Calculated properties

crystal  space group  theory  density [g/cm³]  mean distance to the nearest neighbour [Å]  lattice constant a [Å]  lattice constant c [Å]  mean distance from Ba to its 12 nearest neighbours [Å]  mean distance from Sr to its 12 nearest neighbours [Å]
BaSrMgH6  No. 156  r2SCAN  3.590  2.107  5.585  4.371  2.742  2.733